Computed values

Formula & Symmetry & System & Method & Remark & Result & measured \\
\hline
Cu$_{2}$ThO$_{4}$ & I4$_{1}$/a, #88 & - & r2SCAN+U & - & site magnetic moment (max.) 0.65 μB; spontaneous magnetization 0.00 T; E(lowest non-FM order) − E(FM) -8 meV per magnetic atom & - \\
Mg4Se3S & I-42m & - & r2SCAN+rVV10 & - & compression modulus 53 GPa & - \\
Ba$_{6}$ScAl$_{4}$IrO$_{15}$ & Pc, #7 & - & r2SCAN & - & heat of formation -3.00 eV per atom & - \\
Ca$_{2}$HgN & Cmcm, #63 & - & r2SCAN+rVV10 & - & ρ$_{calc}$ 5.84 g/cm3; energy of cohesion 3.35 eV per atom; DOS at the Fermi level 0.413 per eV per atom & - \\
Sr$_{2}$ZnWO$_{6}$ & P2$_{1}$/c, #14 & - & r2SCAN & - & ρ$_{calc}$ 6.91 g/cm3; energy above the convex hull of competing phases -13 meV atom⁻¹; energy of cohesion 5.70 eV per atom & - \\
IrCu2Zn & P4/mmm & - & r2SCAN & - & average volume per atom 12.6 Å³ per atom & - \\
Hg$_{2}$Ta$_{2}$O$_{7}$ & Fd$\bar{3}$m, #227 & neutral vacancy on the O sublattice (VO), O-rich & r2SCANh & - & defect formation energy 1.96 eV & - \\
YInSe3 & R3m & (10-17) surface & r2SCAN+rVV10 & - & surface energy σ 0.62 J/m^2 & - \\
benitoite-type BaSi$_{4}$O$_{9}$(11$\bar{2}$2) slab & - & - & r2SCAN & - & electron affinity at the semilocal level 2.62 eV; ionization potential (semilocal DFT) 7.67 eV & - \\
Mg2C & Fm-3m & - & HSE06 with spin-orbit coupling where it matters, averaged at 300 K, over all directions & - & average hole effective mass (HSE06) 0.83 m0 & - \\
SnS2 & R-3m & - & r2SCAN+rVV10 & - & compression modulus 35 GPa & SnS2 (P-3m1): bulk modulus = 27.9 GPa \\
Mg$_{2}$SnTe$_{4}$ & I$\bar{4}$, #82 & interstitial Li atom (Li$_{i}$) & r2SCAN+rVV10 & - & volume change on inserting one Li atom 25.2 Å³; Δμ$_{tot}$ of the cell upon incorporation of a single Li atom 0.00 μB & - \\
Co$_{8}$Ge & I4/mmm, #139 & - & r2SCAN & - & net magnetization 1.58 μB per atom & - \\
NaLi2Sc4Mo5Co2 & P4/mmm & - & r2SCAN & - & heat of formation -0.04 eV per atom & - \\
3C-SiC(1 1 1) slab & - & - & r2SCAN+rVV10 & may be polar & surface energy σ 4.48 J/m^2 & SiC (phase not stated): mean surface energy = 2.8 J/m² (ceramic) \\
Zr16Co4As17 & P-3m1 & - & r2SCAN & - & heat of formation -1.11 eV per atom & - \\